First-principles data

According to r²SCAN+rVV10, the reaction CoCp2 → C10H9Co* + H* (by C-H scission, with the H going to the surface's N; CoCp2 = bis(cyclopentadienyl)cobalt) on bare TiN(100) (1.16 nm² cell) has a H–N separation at the saddle point for the bond that forms of 1.26 Å, a C–H separation at the saddle point for the bond that breaks of 1.51 Å and a lower bound for the imaginary normal-mode frequency of the first-order saddle point of 1244 1/cm.
According to r²SCAN+rVV10, the reaction N-H* + HfCp(NMe2)3 → N-Hf(C5H5)(NMe2)2* + HNMe2 (HfCp(NMe2)3 = (cyclopentadienyl)tris(dimethylamido)hafnium) on dimerized Si(100)-(2×1) slab bearing one NH2 per dimer along one side of the row and one H per dimer along the other (in-plane cell area 1.18 nm²) has a H–N separation at the saddle point for the bond that forms of 1.35 Å, a Hf–N separation at the saddle point for the bond that forms of 2.41 Å, a N–H separation at the saddle point for the bond that breaks of 1.26 Å, a Hf–N separation at the saddle point for the bond that breaks of 2.28 Å, a lower bound for the imaginary normal-mode frequency of the first-order saddle point of 1116 1/cm and a zero-point correction to the activation energy measured from the separated reactants of -0.01 eV.
According to r²SCAN+rVV10, the reaction C6H6N* + H2 → aniline + H* at a full inhibitor layer of aniline (bound by aniline + OH* → C6H6N* + H2O; 2.7 per nm²) on amorphous MoO3 with 4.1 OH per nm² (a model of molybdenum's native oxide) (1.46 nm² cell) (remark: a structure isn't fully relaxed; one patch of a glass that a learned potential made) has a H–N separation at the saddle point for the bond that forms of 1.39 Å, a H–Mo separation at the saddle point for the bond that forms of 2.04 Å, an interatomic H–H distance at the TS for a bond that breaks of 0.94 Å, a N–Mo separation at the saddle point for the bond that breaks of 2.22 Å, a lower bound for the imaginary normal-mode frequency of the first-order saddle point of 1173 1/cm and a zero-point correction to the activation energy measured from the separated reactants of 0.11 eV.
At the r²SCAN+rVV10 level, the reaction Mo(NtBu)2(NMe2)* + H2 → MoH(NtBu)2* + HNMe2 (with further changes of bonds) on a-TiO2 with chemisorbed Mo(NtBu)2(NMe2) (OH: 4.1 nm⁻², bound through O, formed from Mo(NtBu)2(NMe2)2 + O-H* with HNMe2 released) (in-plane cell area 1.46 nm²) (remark: one patch of a glass that a learned potential made; other bonds change too; the precursor's own reaction is doubtful) shows a H–N separation at the saddle point for the bond that forms of 1.52 Å, a Mo–H separation at the saddle point for the bond that forms of 1.88 Å, an interatomic H–H distance at the TS for a bond that breaks of 0.92 Å, a Mo–N separation at the saddle point for the bond that breaks of 2.43 Å, a lower bound for the imaginary normal-mode frequency of the first-order saddle point of 787 1/cm and a zero-point correction to the activation energy measured from the separated reactants of 0.15 eV.
According to r²SCAN+rVV10, the reaction N-H* + Hf(NMe2)4 → N-Hf(NMe2)3* + HNMe2 (Hf(NMe2)4 = tetrakis(dimethylamido)hafnium) on monoclinic HfO2(001) (aminated, bridging NH2: 3.8 nm⁻², bridging OH: 3.8 nm⁻²) (in-plane cell area 1.06 nm²) (remark: the slab has a lower form) has a H–N separation at the saddle point for the bond that forms of 1.35 Å, a Hf–N separation at the saddle point for the bond that forms of 2.39 Å, a N–H separation at the saddle point for the bond that breaks of 1.25 Å and a lower bound for the imaginary normal-mode frequency of the first-order saddle point of 981 1/cm.
At the r²SCAN+rVV10 level, the reaction HfCp(OMe)3 → C8H13HfO3* + H* (by C-H scission, with the H going to the surface's N; HfCp(OMe)3 = (cyclopentadienyl)trimethoxohafnium) on distorted bare cubic TaN(100) surface (in-plane cell area 1.54 nm²) (remark: the ideal slab's distortion is peculiar to this cell) shows a H–N separation at the saddle point for the bond that forms of 1.28 Å, a C–H separation at the saddle point for the bond that breaks of 1.53 Å and a lower bound for the imaginary normal-mode frequency of the first-order saddle point of 1406 1/cm.